Computed values

gaseous RhBr(CO)2⁻, doublet, anion of: bromodicarbonylrhodium by ωB97X-D3(BJ) -> Hirshfeld charge on the Rh atom 0.02 e, Hirshfeld charge on the Br atom -0.52 e, Hirshfeld charge on each carbonyl ligand -0.25 e, Hirshfeld spin population on the Rh atom 0.62, Hirshfeld spin population on the Br atom 0.08, Hirshfeld spin population on each carbonyl ligand 0.14
amorphous SiO2 with 1.4 free OH per nm², etch step (*O)3Si(OH) + HF(g) + HF(g) → (*O)2SiF(OH) + *OH + HF(g) (HF breaking the Si-O back bond, with a second HF as the proton's relay), at the Si that starts bonded to O at 1.62, O at 1.64, O at 1.64 and O at 1.66 Å, whose 1.66 Å bond breaks, 1.45 nm² cell by r2SCAN+rVV10 (remark: one patch of a glass that a learned potential made; one site of one small amorphous model; other bonds change too; the surface is metastable, as it has a lower form) -> calculated gap of the thin slab with its surface states (at the transition state) 5.57 eV, calculated gap of the thin slab with its surface states (after the step, with any gaseous product gone) 6.00 eV